{"formula": "(01-12)-oriented Cd2GeI6 surface", "sg": "R-3m", "xc": "optB86b-vdW", "surface energy γ [J/m2]": 0.26}
{"formula": "(101)-oriented CdPtBa surface", "sg": "Pnma", "xc": "PBE", "surface energy γ [J/m2]": 0.48}
{"formula": "(0001)-oriented Al8ZnAs9 surface", "sg": "P3m1", "xc": "r2SCAN", "surface energy γ [J/m2]": 0.58}
{"formula": "B2 IrAl", "sg": "Pm-3m", "case": "(210) surface", "xc": "r²SCAN+rVV10", "surface energy γ [J/m2]": 2.70}
{"formula": "(100)-oriented InSr2N surface", "sg": "Pmma", "xc": "r²SCAN+rVV10", "surface energy γ [J/m2]": 0.62}
{"formula": "(001)-oriented LiHS surface", "sg": "P4/nmm", "xc": "r²SCAN+rVV10", "surface energy γ [J/m2]": 0.11}
{"formula": "(001)-oriented ordered GeTe0.5S1.5 surface", "sg": "C2", "xc": "r²SCAN+rVV10", "surface energy γ [J/m2]": 0.45}
{"formula": "(01-11)-oriented GaCaGeH surface", "sg": "P3m1", "xc": "r²SCAN+rVV10", "remark": "may be polar", "surface energy γ [J/m2]": 1.12}
{"formula": "(21-31)-oriented Al3RuNi2Sm3 surface", "sg": "P-62m", "case": "spin polarization neglected", "xc": "r2SCAN", "surface energy γ [J/m2]": 1.37}
{"formula": "(0001)-oriented Pt2GeTe surface", "sg": "P3m1", "xc": "r2SCAN", "surface energy γ [J/m2]": 0.26}
{"formula": "(100)-oriented A15 AlMo3 surface", "sg": "Pm-3n", "case": "alternative termination", "xc": "r2SCAN", "surface energy γ [J/m2]": 3.00}
{"formula": "(101)-oriented AlPtSr surface", "sg": "Pnma", "xc": "r2SCAN", "surface energy γ [J/m2]": 0.62}
{"formula": "(111)-oriented PdReZr2 surface", "sg": "Fm-3m", "xc": "r²SCAN+rVV10", "surface energy γ [J/m2]": 2.32}
{"formula": "(001)-oriented NiCsGe surface", "sg": "Pnma", "case": "spin polarization neglected", "xc": "r2SCAN", "surface energy γ [J/m2]": 0.19}
{"formula": "SnOBr2", "sg": "C2/m", "case": "(001) surface", "xc": "r²SCAN+rVV10", "surface energy γ [J/m2]": 0.12}
{"formula": "(001)-oriented Al2Ir2La surface", "sg": "P4/nmm", "xc": "r2SCAN", "surface energy γ [J/m2]": 1.54}